{"formula": "BrF3PdRb2(110) surface", "sg": "Amm2", "case": "7.2 Å film", "xc": "r2SCAN+rVV10", "remark": "doubtful: the cells may differ in a second way, such as a distortion that only some of them made, so their differences needn't come from the stated change", "E_vac − E_VBM [eV]": 5.13}